Simulation summary

formula & symmetry & case & functional & remark & result \\
\hline
BaSrZn$_{2}$Ge$_{2}$ (barium strontium zinc germanide) & P$\bar{3}$m1, no. 164 & - & DFT-PBEsol & - & mean atomic volume 25.2 A^3/atom \\
AgO$_{2}$F$_{6}$ & P$\bar{1}$, no. 2 & at 1 GPa & r2SCAN+D3(BJ) & - & magnetization M 0.11 Bohr magnetons per atom \\
Rh$_{2}$AgCu$_{3}$ intermetallic & P4/mmm, no. 123 & on the lattice of Rh2AgZn3 & DFT-r2SCAN & - & magnetization M 0.31 Bohr magnetons per atom \\
MoTiSiGe$_{3}$ & C2, no. 5 & - & DFT-r2SCAN & - & cell parameter a 4.842 Å; b 8.616 Å; cell length c 4.958 Å; ρ 7.171 g/cm³; mean distance to the closest neighbouring atom 2.561 Å; interaxial angle β in the conventional cell 119.2 ° \\
In$_{2}$GaAs$_{2}$Sb & P3m1, no. 156 & -1.6% uniaxial strain along [0001] & DFT-r2SCAN & - & mean atomic volume 28.5 A^3/atom \\
BaTeF$_{6}$ & C2/m, no. 12 & on the lattice of SrTeF6 & DFT-HSE06 & doubtful: a control may not isolate what it is meant to, or may not be quite as described & calculated band gap 5.51 eV \\
Sr2AuBi & Fm-3m & on the lattice of Sr2AuSb & WC & - & calculated minimum vertical band gap 0.404 eV \\
Hf$_{2}$TiPt$_{9}$ intermetallic & P$\bar{3}$m1, no. 164 & -2.25% biaxial strain in the (0001) plane & HISS & - & calculated band gap 0.00 eV \\